Simulation summary

With rev-vdW-DF2, we obtain for SiClF3(ads) on TiSi2(021) (C49 structure, Si termination, a < c < b) an adsorbate F–Si bond length of 1.58 Å and an adsorbate Si–Cl bond length of 2.02 Å.
With rev-vdW-DF2, we obtain for SiF4* on Co/Si-terminated CoSi2(110) an adsorbate F–Si bond length of 1.57 Å.
With rev-vdW-DF2, we obtain for SiCl2F2 adsorbed on the Si-terminated NiSi2(111) surface an adsorbate F–Si bond length of 1.58 Å and an adsorbate Si–Cl bond length of 2.02 Å.
Calculations on SiH2F2 adsorbed on Si-terminated PtSi(011) (axes b < a < c) with rev-vdW-DF2 yield an adsorbate F–Si bond length of 1.60 Å and an adsorbate Si–H bond length of 1.48 Å.
Calculations on adsorbed SiH3F on Ir(211) with rev-vdW-DF2 (remark: some starts fell apart, so it may be short-lived) yield an adsorbate F–Si bond length of 1.64 Å and an adsorbate Si–H bond length of 1.49 Å.
With rev-vdW-DF2, we obtain for SiHF3 adsorbed on Si-terminated MnP-type RhSi(011) (axes b < a < c) an adsorbate F–Si bond length of 1.59 Å and an adsorbate Si–H bond length of 1.47 Å.
With rev-vdW-DF2, we obtain for SiCl2F2 adsorbed on Si-terminated t-WSi2(112) an adsorbate F–Si bond length of 1.58 Å and an adsorbate Si–Cl bond length of 2.02 Å.